Simulation summary

| formula | space group | system | method | result |
|---|---|---|---|---|
| BaPt2Pb2 | P21/m, #11 | face: (0 0 1) | DFT-r2SCAN | γ_(001) for the most stable termination 0.52 J m⁻² |
| zinc-blende BeTe | - | - | r²SCAN+rVV10 | γ_(001) for the most stable termination 0.698 J m⁻² |
| HgF2 | Fm-3m, #225 | - | DFT-r2SCAN | γ_(001) for the most stable termination 0.574 J m⁻² |
| U2RuC2 | I4/mmm, #139 | face: (0 0 1) | DFT-r2SCAN | γ_(001) for the most stable termination 1.37 J m⁻²; work function of the most stable (001) termination 2.40 eV |
| BaRhSb2 | Cmcm, #63 | face: (0 0 1) | DFT-r2SCAN | γ_(001) for the most stable termination 0.52 J m⁻² |
| ZrNiBC | P4/nmm | face: (0 0 1) | DFT-r2SCAN | γ_(001) for the most stable termination 1.84 J m⁻²; work function of the most stable (001) termination 3.69 eV |
| YHf2B6 | P6/mmm, #191 | face: (0 0 1) | DFT-r2SCAN | γ_(001) for the most stable termination 1.58 J m⁻²; work function of the most stable (001) termination 3.96 eV |
| tetragonal YC2 | - | face: (0 0 1) | DFT-r2SCAN | γ_(001) for the most stable termination 1.16 J m⁻²; work function of the most stable (001) termination 4.22 eV |
| La2Sn2O7 | Fd-3m, #227 | - | r²SCAN+rVV10 | γ_(001) for the most stable termination 1.818 J m⁻² |
| LaAgOTe | P4/nmm, #129 | - | r²SCAN+rVV10 | γ_(001) for the most stable termination 0.559 J m⁻²; work function of the most stable (001) termination 5.50 eV |
| Hf3Sb | I-4, #82 | face: (0 0 1) | DFT-r2SCAN | γ_(001) for the most stable termination 1.33 J m⁻²; work function of the most stable (001) termination 4.64 eV |
| LaCuGa3 | P4/nmm, #129 | face: (0 0 1) | DFT-r2SCAN | γ_(001) for the most stable termination 1.07 J m⁻²; work function of the most stable (001) termination 2.80 eV |
| Li3Cu6Al | P21/m | face: (0 0 1) | DFT-PBEsol | γ_(001) for the most stable termination 0.67 J m⁻² |
| LaAgOSe | P4/nmm, #129 | - | r²SCAN+rVV10 | γ_(001) for the most stable termination 0.847 J m⁻² |
| Lu2Sn2O7 | Fd-3m, #227 | - | r²SCAN+rVV10 | γ_(001) for the most stable termination 1.965 J m⁻² |
| BiAsO4 | I41/a, #88 | - | DFT-r2SCAN | γ_(001) for the most stable termination 0.61 J m⁻² |
| SrLa2Cu6 | P6/mmm, #191 | face: (0 0 1) | DFT-r2SCAN | γ_(001) for the most stable termination 0.31 J m⁻²; work function of the most stable (001) termination 2.81 eV |
| CaHgO2 | R-3m, #166 | face: (0 0 1) | DFT-r2SCAN | γ_(001) for the most stable termination 1.50 J m⁻² |
| ScSnO | P4/nmm, #129 | face: (0 0 1) | DFT-r2SCAN | γ_(001) for the most stable termination 0.81 J m⁻² |
| CaAgSeF | P4/nmm | - | r²SCAN+rVV10 | γ_(001) for the most stable termination 0.876 J m⁻² |
| Zr5Sn3O | P63/mcm, #193 | face: (0 0 1) | r²SCAN+rVV10 | γ_(001) for the most stable termination 1.21 J m⁻²; work function of the most stable (001) termination 4.08 eV |
| GdSb2 | Cmce, #64 | face: (0 0 1) | r²SCAN+rVV10 | γ_(001) for the most stable termination 0.60 J m⁻²; work function of the most stable (001) termination 4.56 eV |
| LaSb2 | Cmce, #64 | face: (0 0 1) | r²SCAN+rVV10 | γ_(001) for the most stable termination 0.64 J m⁻² |